* Sr2HgNpO6 in C2/m: r2SCAN absolute value of eQV_zz/h at the mercury nucleus 277 MHz, maximum mercury nuclear quadrupole resonance (NQR) frequency 140 MHz
* tetragonal scheelite BiVO4 in I41/a, interstitial V: DD-RSH-CAM transition level (5+/4+) above Ev 1.01 eV, transition level (5+/4+) below Ec 2.90 eV
* tetragonal rutile tin dioxide, Sb(Sn), growth conditions most conducive to defect formation: r2SCAN with HSE06 band edges (remark: further charges may be stable) defect formation energy E^f for a mid-gap Fermi level -1.34 eV
* ordered CuGa₀.₅Al₀.₅SeS in C2, no. 5: r2SCAN single-axis rms displacement u_rms (Cu, 298 K) 0.123 Å, single-axis rms displacement u_rms (Ga, 298 K) 0.093 Å, single-axis rms displacement u_rms (Al, 298 K) 0.092 Å, single-axis rms displacement u_rms (Se, 298 K) 0.091 Å, single-axis rms displacement u_rms (S, 298 K) 0.091 Å
* IrNi₇Co₄ in P1̄, no. 2, 193Ir Mössbauer resonance: r2SCAN nuclear quadrupole splitting of Ir -0.54 mm/s, electric field gradient Vzz at Ir -3.46 ×10²¹ V/m², asymmetry parameter of the electric field gradient at Ir 0.35
* NiAl(110)/BiOI monolayer contact: r2SCAN+rVV10 with HSE06 band edges (remark: this method failed a lab check: a barrier's change between two contacts, against spectra) φBn -0.281 eV
* Pt₉VMg₂ in P4/mmm, no. 123: r2SCAN + SOC magnetocrystalline anisotropy coefficient -0.33 MJ/m³, magneto-crystalline anisotropy energy E_MCA -0.37 meV per magnetic atom
* OsSnLi₄O₆ in C2, no. 5: r2SCAN shifted to the HSE06 gap a-axis refractive index at 589 nm 1.75, refractive index n for 589 nm light polarised normal to (001) 1.89, refractive index at 589 nm for light polarized along b 2.68
* Cd₅OS₄ in I4̄m2, no. 119, S(O), growth conditions most conducive to defect formation: r2SCAN with HSE06 band edges (remark: Its formation energy is below zero at every Fermi level, so either the crystal takes up this defect in bulk, or a competing phase that would limit it isn't listed) formation energy (charge +1, Fermi level at VBM) -0.42 eV, formation energy (charge 0, Fermi level at VBM) -0.25 eV
* AuCuRb₂S₂ in C2/m, no. 12, 197Au Mössbauer resonance: r2SCAN+rVV10 nuclear quadrupole splitting of Au -5.39 mm/s, electric field gradient Vzz at Au -50.0 ×10²¹ V/m², asymmetry parameter of the electric field gradient at Au 0.32
* HgCuPbO₄ in Imma, no. 74: r2SCAN+U electric field gradient Vzz at Hg 13.9 ×10²¹ V/m², asymmetry parameter of the electric field gradient at Hg 0.18, absolute value of eQV_zz/h at the mercury nucleus 130 MHz, maximum mercury nuclear quadrupole resonance (NQR) frequency 65.2 MHz
* CrZrAs₂ in P3̄m1, no. 164: r2SCAN + SOC μ_orb of Cr (spins ∥ c) -0.012 μB, orbital magnetic moment of chromium with spins along the a axis -0.007 μB